tetragonal Ti₄Bi₂P in I4/mcm, #140 was studied in r²SCAN, where its E_f equals -0.63 eV per atom.